Calculations on MnRuAs₂ in Pmn2₁, no. 31 with r2SCAN yield a Mn 3d partial density of states at the Fermi level per eV per Mn atom of 0.41, a Ru 4d partial density of states at the Fermi level per eV per Ru atom of 0.76, an As 4s partial density of states at the Fermi level per eV per As atom of 0.062 and an As 4p partial density of states at the Fermi level per eV per As atom of 0.24. Calculations on NbNiRhGa in I4̄m2, no. 119 with r2SCAN yield an unscreened intraband plasma energy of 1.86 eV, a minimum unscreened plasma energy over polarizations of 1.53 eV, a lowest plasmon energy of 15.97 eV, a solar absorptance αs (opaque) of 44 %, a visible transmittance T_vis at a film thickness of 10 nm of 17 % and a width of the hyperbolic frequency range of 0.00 eV. Calculations on Ti₄InBiN₂ in P6̄m2, no. 187 with r2SCAN yield an elastic constant C11 of 245 GPa, an elastic constant C12 of 109 GPa, an elastic constant C13 of 74.2 GPa, an elastic constant C33 of 229 GPa and an elastic constant C44 of 67.7 GPa. With r²SCAN+rVV10, we obtain for In₃P in R3̄m, no. 166 an elastic constant C11 of 94.4 GPa, an elastic constant C12 of 25.9 GPa, an elastic constant C13 of 34.8 GPa, an elastic constant C33 of 93.1 GPa, an elastic constant C44 of 28.2 GPa and an elastic constant C14 of 11.2 GPa. With r2SCAN, we obtain for Tb₅Si₃C in P6₃/mcm, no. 193 an ε″ (interband, 0.5 eV) of 28, an ε″ (interband, 0.75 eV) of 18, an ε″ (interband, 1 eV) of 31, an ε″ (interband, 1.25 eV) of 21, an ε″ (interband, 1.5 eV) of 14 and an ε″ (interband, 2 eV) of 14. With r²SCAN shifted to the HSE06 gap, we obtain for K₂Pt(CN)₄Br₂ in P2₁/c, no. 14 a static index of refraction (electronic only) of 1.80, an optical dielectric constant of 3.26, a refractive index at 589 nm of 1.86, a birefringence Δn at long wavelengths of 0.186, an optical birefringence at 589 nm of 0.251 and a Vd of 20. Calculations on NiAuSn in F4̄3m, no. 216 with r2SCAN yield a formation energy from the elements of -0.09 eV atom⁻¹. With r2SCAN, we obtain for Li₄Dy₃ScSe₈ in R3̄m, no. 166 a formation energy from the elements of -1.92 eV atom⁻¹.